| Crystal | Case | Functional | Remark | log10 θeq of the intact molecule at 250 °C, neglecting reactions |
|---|---|---|---|---|
| bare W(110) surface | bis(cyclopentadienyl)dimethylhafnium adsorbed on a full inhibitor layer of trimethoxy(propyl)silane (bound by Si(nPr)(OMe)3 → SiC5H13O2* + CH2O* + ½ H2; 2.0 per nm²), less one molecule per cell,, 1.48 nm² supercell, gas pressure 10 Pa | transition-state theory on r²SCAN+rVV10 | not checked against measurements; the reference layer relaxed to a lower form; with estimated vibrations | 0.0 |
| a-Si3N4 with 4.3 NH2/nm² and 4.3 NH/nm² | RuO4 adsorbed, 1.16 nm² supercell, gas pressure 10 Pa | transition-state theory on rev-vdW-DF2//r²SCAN+rVV10 | not checked against measurements; an electron probably moves on adsorption; its electronic state is in doubt; one patch of a glass that a learned potential made; the slab has a lower form | -7.9 |
| amorphous HfO2 with 6.7 OH per nm² | dimethylbis(methylcyclopentadienyl)hafnium adsorbed on a full inhibitor layer of aniline (bound by aniline + OH* → C6H6N* + H2O; 4.2 per nm²), less one molecule per cell,, 1.19 nm² cell, gas at 10 Pa | transition-state theory on optB88-vdW//r²SCAN+rVV10 | not checked against measurements; one patch of a glass that a learned potential made; with estimated vibrations | -5.3 |
| clean TiN(100) | tricarbonyl(trimethylenemethane)ruthenium adsorbed, 1.16 nm² supercell, gas pressure 10 Pa | transition-state theory on r²SCAN+rVV10 | not checked against measurements | -1.0 |